With revTPSS, we obtain for Hf2BiKO6 (R3, rhombohedral) (remark: doubtful: it includes the strain energy of another functional's geometry) a formation enthalpy of -2.71 eV/atom.

With HSE06, we obtain for CuAgSe (P63/mmc, hexagonal) (remark: doubtful: it includes the strain energy of another functional's geometry) a formation enthalpy of -0.16 eV/atom.

Calculations on SnCu2MgS4 (I-42m, tetragonal) with PET-OMAD-S (machine-learned potential) yield a formation enthalpy of -0.63 eV/atom.

With SCAN, we obtain for Ni3Hf2Si4 (P-3m1, trigonal) (remark: doubtful: it includes the strain energy of another functional's geometry) a formation enthalpy of -0.43 eV/atom.

With r²SCAN, we obtain for K2PdH6 (Fm-3m) a formation enthalpy of -0.29 eV/atom.

Calculations on PdGdGe (P-62m, hexagonal) with PBEsol yield a formation enthalpy of -0.94 eV/atom.

With PBEsol, we obtain for InPd4Cu (Cmmm, orthorhombic) a formation enthalpy of -0.31 eV/atom.

With vdW-DF-cx, we obtain for MgAu2SiSeTe3 (P1, triclinic) (remark: doubtful: it includes the strain energy of another functional's geometry) a formation enthalpy of -0.09 eV/atom.

Calculations on Cu4NiU (F-43m, cubic) with HSE06 yield a formation enthalpy of 0.12 eV/atom.

With r²SCAN, we obtain for Ru3Ge (Pm-3m, cubic) a formation enthalpy of 0.22 eV/atom.

Calculations on Sn2Rh3Ba (P6/mmm, hexagonal) with rev-vdW-DF2 (remark: doubtful: it includes the strain energy of another functional's geometry) yield a formation enthalpy of -0.22 eV/atom.

Calculations on AlRbI4O12 (C2, monoclinic) with MACE-MPA-0 (machine-learned potential) yield a formation enthalpy of -1.04 eV/atom.

With PBEsol, we obtain for Na6Tl3SbAs2O12 (I222, orthorhombic) a formation enthalpy of -1.47 eV/atom.

With r²SCAN+rVV10, we obtain for ScBN2 (P21/m, monoclinic) (remark: doubtful: it includes the strain energy of another functional's geometry) a formation enthalpy of -0.62 eV/atom.

Calculations on Ag2CuRu2 (I4/mmm) with LAK (remark: doubtful: it includes the strain energy of another functional's geometry) yield a formation enthalpy of 0.29 eV/atom.

With PET-OMat-S (machine-learned potential), we obtain for GaPt6W (P4/mmm, tetragonal) a formation enthalpy of -0.34 eV/atom.